DFT results

[DFT-r2SCAN] Mg6Ge2Si in Immm, at 300 K: lattice contribution to the thermal conductivity along a within one grain of size 100 nm = 5.0 W/(m·K), κL ∥ b (within one 100 nm grain) = 4.8 W/(m·K), κL ∥ c (within one 100 nm grain) = 4.0 W/(m·K)
[r2SCAN+rVV10 and r2SCAN] Cd2ZnSe2S in Cmc2_1: maximum longitudinal piezoelectric stress coefficient = 0.40 C m⁻², maximum d33 over all directions = 7.1 pC/N, largest piezoelectric shear constant d = 10.3 pC/N, abs(dh) = 0.1 pC/N, effective g33 along the optimum direction = 78.1 mV m/N, highest thickness coupling coefficient k_t² = 1.8 %
[DFT-r2SCAN] LaY15O24 in C2: elastic constant C11 = 235 GPa, elastic constant C12 = 110 GPa, elastic constant C13 = 91.3 GPa, elastic constant C22 = 218 GPa, elastic constant C23 = 113 GPa, elastic constant C33 = 238 GPa
[DFT-r2SCAN] melilite-type Ca2ZnGe2O7: n (E ⊥ c) = 1.765, nc = 1.772